First-principles data

According to HSE, an interstitial W atom (Wᵢ) in hexagonal gallium nitride (charge +1, spin 1/2, about Cs symmetry, nucleus: N with 3 Ga at 1.96 to 2.00 Å and 1 W at 2.15 Å, 2.15 Å from the atom with the most spin, mean of 2 alike) has a site-projected net spin of p character (PAW sphere) of 0.035 electrons.

According to HSE, a substitutional Co impurity at the In site (Co_In) in cubic indium oxide (charge -1, spin 3/2, on the In site with 6 O at a mean 2.19 Å, about C2 symmetry, nucleus: O with 3 In at 2.11 to 2.19 Å and 1 Co at 2.21 Å, 2.21 Å from the atom with the most spin, mean of 2 alike) has a site-projected net spin of p character (PAW sphere) of 0.024 electrons.

At the HSE level, a substitutional Mg impurity at the Ga site paired with a substitutional Fe impurity at the Ga site (Mg_Ga–Fe_Ga) in β-gallium oxide [C2/m, monoclinic] (charge 0, spin 2, on the Ga site with 6 O at a mean 2.00 Å and the Ga site with 6 O at a mean 2.00 Å, about C1 symmetry, nucleus: O with 1 Fe at 1.79 Å, 1 Ga at 1.88 Å and 1 Mg at 2.13 Å, 1.79 Å from the atom with the most spin) shows a site-projected net spin of p character (PAW sphere) of 0.036 electrons.

According to HSE, Y on Zr's site next to interstitial H in HfZrO4 [Pc] (polar orthorhombic phase, Hf and Zr in alternate (001) planes, charge -1, spin 1/2, about C1 symmetry, nucleus: O with 1 H at 1.01 Å, 2 Hf at 2.11 to 2.25 Å and 1 Y at 2.36 Å, 3.32 Å from the atom with the most spin) (remark: this charge is never the stable one) has a site-projected net spin of p character (PAW sphere) of 0.052 electrons.

According to HSE, a substitutional Ta impurity at the Hf site paired with a substitutional Sn impurity at the Hf site (Ta_Hf–Sn_Hf) in monoclinic hafnium oxide [P2₁/c, monoclinic] (charge 0, spin 1/2, about C1 symmetry, nucleus: O with 3 Hf at 2.14 to 2.21 Å and 1 Sn at 2.21 Å, 2.21 Å from the atom with the most spin) (remark: this charge is never the stable one) has a site-projected net spin of p character (PAW sphere) of 0.052 electrons.

At the HSE level, Sr on Al's site in wurtzite AlN [P63mc] (charge +1, spin 1, about Cs symmetry, nucleus: N with 3 Al at 1.90 to 1.94 Å and 1 Sr at 2.30 Å, with the most spin, mean of 2 alike) shows a site-projected net spin of p character (PAW sphere) of 0.504 electrons.

At the HSE level, O on N's site next to a vacancy of B in BN [F-43m] (charge 0, spin 1, about C3v symmetry, nucleus: N with 4 B at 1.56 to 1.58 Å, 2.46 Å from the atom with the most spin, mean of 6 alike) shows a site-projected net spin of p character (PAW sphere) of 0.027 electrons.

At the HSE level, Cu on Zn's site next to S on O's site in wurtzite ZnO [P63mc] (charge +2, spin 1/2, about C1 symmetry, nucleus: O with 4 Zn at 1.94 to 1.99 Å, 5.43 Å from the atom with the most spin) shows a site-projected net spin of p character (PAW sphere) of 0.009 electrons.

According to HSE, a substitutional Y impurity at the Al site paired with a substitutional Cl impurity at the O site (Y_Al–Cl_O) in α-alumina (charge 0, spin 1/2, about C1 symmetry, nucleus: O with 3 Al at 1.83 to 1.97 Å and 1 Y at 2.35 Å, 2.35 Å from the atom with the most spin) (remark: this charge is never the stable one) has a site-projected net spin of p character (PAW sphere) of 0.006 electrons.

At the HSE level, a native O interstitial paired with a substitutional Nb impurity at the Zr site (Oᵢ–Nb_Zr) in monoclinic zirconia [P2₁/c, monoclinic] (charge 0, spin 1/2, about C1 symmetry, nucleus: O with 3 Zr at 2.06 to 2.12 Å, 4.41 Å from the atom with the most spin) (remark: this charge is never the stable one) shows a site-projected net spin of p character (PAW sphere) of 0.014 electrons.

According to HSE, Al on Si's site next to B on Si's site in Si2N2O [Cmc21] (charge 0, spin 1, about C1 symmetry, nucleus: N with 1 B at 1.58 Å, 1 Si at 1.77 Å and 1 Al at 1.93 Å, with the most spin) has a site-projected net spin of p character (PAW sphere) of 0.533 electrons.

At the HSE level, an O vacancy defect paired with a substitutional Ge impurity at the Y site (Vac_O–Ge_Y) in bixbyite yttrium oxide (charge -2, spin 1/2, on the Y site with 6 O at a mean 2.28 Å, about C1 symmetry, nucleus: O with 4 Y at 2.19 to 2.32 Å, 3.43 Å from the atom with the most spin) shows a site-projected net spin of p character (PAW sphere) of 0.010 electrons.

At the HSE level, an O vacancy defect paired with a substitutional Al impurity at the Ge site (Vac_O–Al_Ge) in alpha-quartz germanium dioxide [P3₁21, trigonal] (charge 0, spin 1/2, about C1 symmetry, nucleus: O with 2 Ge at 1.74 to 1.75 Å, 3.32 Å from the atom with the most spin) shows a site-projected net spin of p character (PAW sphere) of 0.003 electrons.

At the HSE level, Si on Hf's site next to Si on Hf's site in HfSiO4 [I41/amd] (charge -1, spin 1/2, about C1 symmetry, nucleus: O with 2 Si at 1.66 to 1.68 Å and 1 Hf at 2.51 Å, 2.9 Å from the atom with the most spin) (remark: this charge is never the stable one) shows a site-projected net spin of p character (PAW sphere) of 0.022 electrons.